First-principles data

Ce₂VWN₆ [#14] / r²SCAN / R(450 nm) 43 % / R(550 nm) 47 % / R(633 nm) 47 % / R(650 nm) 47 %
La₂Ni₄InAs₃ [#115] / r²SCAN / R(450 nm) 42 % / R(550 nm) 45 % / R(633 nm) 48 % / R(650 nm) 47 %
Hf₆IrIn₂ [#189] / r²SCAN / R(450 nm) 46 % / R(550 nm) 48 % / R(633 nm) 49 % / R(650 nm) 50 %
La₂Pt₄In₃Ge [#115] / r²SCAN / R(450 nm) 42 % / R(550 nm) 51 % / R(633 nm) 58 % / R(650 nm) 59 %